{"formula": "S substituting for Al at the Σ3 (112)[1-10] symmetric tilt grain boundary in CsCl-type RuAl", "case": "one solute atom per 0.87 nm²", "xc": "DFT-r2SCAN", "remark": "not checked against measurements; the host has moments that may be an artifact", "segregation energy from a substitutional site in bulk RuAl (negative if bound) (most stable site) [eV]": -0.25}